The reaction Hf-N-H* + AlCl3 → Hf-N-AlCl2* + HCl (next cycle's ligand exchange; following N-H* + HfCl4 → N-HfCl3* + HCl and then N-HfCl3* + NH3 → N-HfCl2(NH2)* + HCl and then N-HfCl2(NH2)* + NH3 → N-HfCl(NH2)2* + HCl and then N-HfCl(NH2)2* + NH3 → N-Hf(NH2)3* + HCl; the grafted Hf is bonded to one N and two NH2 of the surface) on NH<sub>2</sub>/NH-terminated β-Si<sub>3</sub>N<sub>4</sub>(0001) (6.0 NH<sub>2</sub> nm⁻², 6.0 NH nm⁻²) (1.50 nm² slab cell) was studied in transition-state theory on ωB97M-V//r²SCAN+rVV10 (remark: r2SCAN+rVV10 missed its lab check on barriers; the products lie above the transition state; the saddle may be that of another motion), where its log10 of the rate constant in s⁻¹ from the adsorbed state at 100 °C equals -3.0, its log10 of the rate constant in s⁻¹ from the adsorbed state at 200 °C equals 0.5, its log10 of the rate constant in s⁻¹ from the adsorbed state at 300 °C equals 2.8 and its log10 of the rate constant in s⁻¹ from the adsorbed state at 400 °C equals 4.3. The reaction O-Mo(NtBu)2(NMe2)* + H → O-Mo(NtBu)2* + HNMe2 (ligand's removal by a hydrogen atom; following O-H* + Mo(NtBu)2(NMe2)2 → O-Mo(NtBu)2(NMe2)* + HNMe2; the grafted Mo is bonded to one O of the surface) on SiO<sub>2</sub>(101) surface (α-cristobalite) bearing 4.9 OH/nm² as single silanols (1.63 nm² slab cell) was studied in transition-state theory on rev-vdW-DF2//r²SCAN+rVV10 (remark: not checked against measurements; the surface has already gained unpaired spins), where its log10 of the rate constant in s⁻¹ from the adsorbed state at 100 °C equals 9.7, its log10 of the rate constant in s⁻¹ from the adsorbed state at 200 °C equals 10.4, its log10 of the rate constant in s⁻¹ from the adsorbed state at 300 °C equals 10.9 and its log10 of the rate constant in s⁻¹ from the adsorbed state at 400 °C equals 11.2. Within transition-state theory on r²SCAN+rVV10, the reaction SiH4(g) → SiH3* + H* (dissociative adsorption) at the two atoms of one dimer (bare Ge and bare Ge) on otherwise chlorine-covered germanium (001)-(2×1) surface (2.56 nm² slab cell) (remark: this method missed its lab check on barriers; the adsorbed state is at another site) is found to have a log10 of the rate constant in s⁻¹ from the adsorbed state at 300 °C of 7.6, a log10 of the rate constant in s⁻¹ from the adsorbed state at 400 °C of 8.5 and a log10 of the rate constant in s⁻¹ from the adsorbed state at 500 °C of 9.2. The reaction SnCl4(g) + H* → SnCl3* + HCl(g) (exchange with a surface group; the two bonds swap partners) at a surface Ge atom next to Ge on H-covered Si(001)-2×1 (2.36 nm² slab cell) was studied in transition-state theory on rev-vdW-DF2//r²SCAN+rVV10 (remark: not checked against measurements; other bonds change too), where its log10 of the rate constant in s⁻¹ from the adsorbed state at 800 °C equals 8.9 and its log10 of the rate constant in s⁻¹ from the adsorbed state at 1000 °C equals 9.5. The reaction Si4H10(g) → Si2H5* + Si2H5* (dissociative adsorption; the two halves go to facing atoms of two dimer rows) at whichever two nearby dimer atoms give the lowest path (bare Si and bare Si) on unpassivated, adsorbate-free Si(001) surface, 2×1 (2.36 nm² slab cell) was studied in transition-state theory on rev-vdW-DF2//r²SCAN+rVV10 (remark: r2SCAN+rVV10 missed its lab check on barriers; a lower path may exist; a state with two lone dangling bonds may have a lower, spin-polarized form), where its log10 of the rate constant in s⁻¹ from the adsorbed state at 400 °C equals 9.5, its log10 of the rate constant in s⁻¹ from the adsorbed state at 600 °C equals 10.2, its log10 of the rate constant in s⁻¹ from the adsorbed state at 800 °C equals 10.6 and its log10 of the rate constant in s⁻¹ from the adsorbed state at 1000 °C equals 10.9. Within transition-state theory on r²SCAN+rVV10, the reaction O-H* + AlMe2Cl → O-AlMeCl* + CH4 (first ligand exchange) on a-Ta<sub>2</sub>O<sub>5</sub> surface, OH coverage 4.7 nm⁻² (1.27 nm² slab cell) (remark: this method missed its lab check on barriers; one patch of a glass that a learned potential made; other bonds change too) is found to have a log10 of the rate constant in s⁻¹ from the adsorbed state at 100 °C of 5.4, a log10 of the rate constant in s⁻¹ from the adsorbed state at 200 °C of 6.8, a log10 of the rate constant in s⁻¹ from the adsorbed state at 300 °C of 7.8 and a log10 of the rate constant in s⁻¹ from the adsorbed state at 400 °C of 8.5. The reaction Ga (adatom) + Si (top layer) → Ga (top layer) + Si (adatom) (an adatom's exchange into the top layer) on clean Si(001)-2×1, strained by −3.0% in its plane (2.22 nm² cell) was studied in transition-state theory on HSE06-D3(BJ)//r²SCAN+rVV10 (remark: not checked against measurements; a bare dimer is flat rather than buckled in some state; a structure isn't fully relaxed), where its log10 of k in 1/s for the activated step at a temperature of 400 °C equals 3.7, its log10 of k in 1/s for the activated step at a temperature of 600 °C equals 5.8, its log10 of k in 1/s for the activated step at a temperature of 800 °C equals 7.2 and its log10 of k in 1/s for the activated step at a temperature of 1000 °C equals 8.1. The etch step *CuF + *F → CuF2(g) (the Cu is an adatom, and takes F from the terrace) on (111) surface of copper carrying 1.1 F per nm² on the terrace (lateral cell area of 0.88 nm²) was studied in transition-state theory on r²SCAN+rVV10 (remark: not checked against measurements; a higher saddle may lie on the way; the products lie above the transition state), where its log10 of the rate constant of the barrier-crossing step at 25 °C, with k in s⁻¹ equals 8.5, its log10 of the rate constant of the barrier-crossing step at 250 °C, with k in s⁻¹ equals 10.4 and its log10 of the rate constant of the barrier-crossing step at 600 °C, with k in s⁻¹ equals 11.4. The reaction Cl* + H* → HCl(g) (recombinative desorption) at neighbouring atoms of two dimers in one row (Ge-Cl and Sn-H) on (001)-(2×1) surface of Ge, clean away from the reaction site (2.56 nm² slab cell) was studied in transition-state theory on r²SCAN+rVV10 (remark: this method missed its lab check on barriers; the products lie above the transition state), where its log10 of k in 1/s for the activated step at a temperature of 300 °C equals 3.6, its log10 of k in 1/s for the activated step at a temperature of 400 °C equals 5.0 and its log10 of k in 1/s for the activated step at a temperature of 500 °C equals 6.0. The reaction Sb (adatom) + As (top layer) → Sb (top layer) + As (adatom) (an adatom's exchange into the top layer) on clean InAs(110) (1.57 nm² cell) was studied in transition-state theory on HSE06-D3(BJ)//r²SCAN+rVV10 (remark: not checked against measurements; a lower path may exist), where its log10 of k in 1/s for the activated step at a temperature of 400 °C equals 5.6, its log10 of k in 1/s for the activated step at a temperature of 550 °C equals 6.8 and its log10 of k in 1/s for the activated step at a temperature of 700 °C equals 7.6. Within transition-state theory on rev-vdW-DF2//r²SCAN+rVV10, the etch step *HfF5 + *O + HF(g) + HF(g) → *HfF5-F + *O-H + HF(g) (HF splitting its H-F bond over HfF5 and O, with a second HF as the proton's relay) on amorphous HfO<sub>2</sub> with 6.7×10¹⁴ F atoms/cm² (at a site where one Hf atom starts bonded to F at 1.89, F at 2.06, F at 2.09, F at 2.15, F at 2.16, O at 1.96 Å, 1.19 nm² cell) (remark: not checked against measurements; one patch of a glass that a learned potential made; one site of one small amorphous model; the barrier may be largely the molecule's release from another site; the products lie above the transition state; the surface is metastable, as it has a lower form) is found to have a log10 of the rate constant (s⁻¹) from the adsorbed state at 25 °C of 5.0, a log10 of the rate constant (s⁻¹) from the adsorbed state at 250 °C of 8.6 and a log10 of the rate constant (s⁻¹) from the adsorbed state at 600 °C of 10.6. Within transition-state theory on HSE06-D3(BJ)//r²SCAN+rVV10, the reaction P (adatom) + Si (top layer) → P (top layer) + Si (adatom) (an adatom's exchange into the top layer) on clean Si0.5Ge0.5(001)-2×1, strained to the lattice of Si (−2.0%) (2.36 nm² cell) (remark: not checked against measurements; one random arrangement of the alloy) is found to have a log10 of k in 1/s for the activated step at a temperature of 400 °C of 5.6, a log10 of k in 1/s for the activated step at a temperature of 600 °C of 7.3, a log10 of k in 1/s for the activated step at a temperature of 800 °C of 8.4 and a log10 of k in 1/s for the activated step at a temperature of 1000 °C of 9.2. Within transition-state theory on rev-vdW-DF2//r²SCAN+rVV10, the reaction MoO2Cl2 → MoO2Cl* + Cl* (dissociative adsorption) on adsorbate-free InAs(110) (1.57 nm² slab cell) (remark: r2SCAN+rVV10 missed its lab check on barriers) is found to have a log10 of the rate constant in s⁻¹ from the adsorbed state at 100 °C of 9.8, a log10 of the rate constant in s⁻¹ from the adsorbed state at 200 °C of 10.3, a log10 of the rate constant in s⁻¹ from the adsorbed state at 300 °C of 10.7 and a log10 of the rate constant in s⁻¹ from the adsorbed state at 400 °C of 11.0. Within transition-state theory on r²SCAN+rVV10, the reaction O-H* + MoO2Cl2 → O-MoO2Cl* + HCl (first ligand exchange) on hydroxylated β-Ga<sub>2</sub>O<sub>3</sub>(010) with 5.8 terminal and 5.8 bridging OH/nm² (1.37 nm² slab cell) (remark: this method missed its lab check on barriers; a higher saddle may lie on the way) is found to have a log10 of the rate constant in s⁻¹ from the adsorbed state at 100 °C of 1.7, a log10 of the rate constant in s⁻¹ from the adsorbed state at 200 °C of 4.0, a log10 of the rate constant in s⁻¹ from the adsorbed state at 300 °C of 5.5 and a log10 of the rate constant in s⁻¹ from the adsorbed state at 400 °C of 6.6. The reaction CH3* → CH2* + H* (decomposition of an adsorbed fragment; the group's H moves to a surface C atom that is two bonds from its site) at two neighbouring atoms of a step's edge (C-CH3 and bare C) on stepped 4H-SiC(0001) surface with bilayer steps, H-terminated except at the reaction site (2.62 nm² slab cell) was studied in transition-state theory on ωB97M-V//r²SCAN+rVV10 (remark: r2SCAN+rVV10 missed its lab check on barriers), where its log10 of k in 1/s for the activated step at a temperature of 1100 °C equals 7.8, its log10 of k in 1/s for the activated step at a temperature of 1350 °C equals 8.6 and its log10 of k in 1/s for the activated step at a temperature of 1600 °C equals 9.2. The etch step *RuO2 + *Cl → RuO2Cl(g) (the Ru is an adatom, and takes Cl from the terrace) on (0001) surface of ruthenium carrying 4.0 Cl per nm² on the terrace (lateral cell area of 1.01 nm²) was studied in transition-state theory on rev-vdW-DF2//r²SCAN+rVV10 (remark: not checked against measurements; a higher saddle may lie on the way; the products lie above the transition state), where its log10 of the rate constant of the barrier-crossing step at 25 °C, with k in s⁻¹ equals 2.2, its log10 of the rate constant of the barrier-crossing step at 250 °C, with k in s⁻¹ equals 6.8 and its log10 of the rate constant of the barrier-crossing step at 600 °C, with k in s⁻¹ equals 9.3. The reaction O-H* + O-HfCl3* → (O)2HfCl2* + HCl (later ligand exchange; following O-H* + HfCl4 → O-HfCl3* + HCl; the grafted Hf is bonded to one O and two OH of the surface) on hydroxylated α-Al<sub>2</sub>O<sub>3</sub>(0001) surface (15.3 bridging OH nm⁻²) (1.37 nm² slab cell) was studied in transition-state theory on rev-vdW-DF2//r²SCAN+rVV10 (remark: r2SCAN+rVV10 missed its lab check on barriers; a lower path may exist; the products lie above the transition state), where its log10 of k in 1/s for the activated step at a temperature of 100 °C equals -8.6, its log10 of k in 1/s for the activated step at a temperature of 200 °C equals -4.1, its log10 of k in 1/s for the activated step at a temperature of 300 °C equals -1.2 and its log10 of k in 1/s for the activated step at a temperature of 400 °C equals 0.9. Within transition-state theory on ωB97M-V//r²SCAN+rVV10, the reaction O-H* + O-ZnEt* → (O)2Zn* + C2H6 (later ligand exchange; following O-H* + ZnEt2 → O-ZnEt* + C2H6; the grafted Zn is bonded to one O and one OH of the surface) on hydroxylated wurtzite ZnO(0001), with 5.6 bridging OH per nm² (1.08 nm² cell) (remark: r2SCAN+rVV10 missed its lab check on barriers; may be largely strain; the polar slab has an unscreened field) is found to have a log10 of k in 1/s for the activated step at a temperature of 100 °C of -9.6, a log10 of k in 1/s for the activated step at a temperature of 200 °C of -5.0, a log10 of k in 1/s for the activated step at a temperature of 300 °C of -2.1 and a log10 of k in 1/s for the activated step at a temperature of 400 °C of 0.0. The etch step *Al + *NH2 + HF(g) + NH3(g) → *Al-F + NH3(g) + NH3(g) (HF turning NH2 into NH3, with NH3 as the proton's relay) on AlN(0001) face with θ_NH<sub>2</sub> = 3/4 and θ_NH<sub>3</sub> = 1/4 on the topmost Al sites (periodic slab with a lateral area of 1.00 nm²) was studied in transition-state theory on HSE06-D3(BJ)//r²SCAN+rVV10 (remark: not checked against measurements; the polar slab has an unscreened field), where its log10 of the rate constant in s⁻¹ for reaction from the adsorbed state at 25 °C equals -15.1, its log10 of the rate constant in s⁻¹ for reaction from the adsorbed state at 250 °C equals -3.6 and its log10 of the rate constant in s⁻¹ for reaction from the adsorbed state at 600 °C equals 2.5. Within transition-state theory on r²SCAN+rVV10, the ligand transfer F* + HCOOH → HCOO* + HF, which hands HCOO to the added Al atom (originally bonded to 5 F) on α-AlF<sub>3</sub> (01-12) surface with one additional AlF<sub>3</sub> unit on it (lateral cell area of 1.92 nm²) (remark: this method missed its lab check on barriers; a higher saddle may lie on the way; a lower path may exist; the barrier may be largely the molecule's release from another site; the products lie above the transition state) is found to have a log10 of the rate constant (s⁻¹) from the adsorbed state at 150 °C of -12.4, a log10 of the rate constant (s⁻¹) from the adsorbed state at 250 °C of -7.4 and a log10 of the rate constant (s⁻¹) from the adsorbed state at 350 °C of -4.0.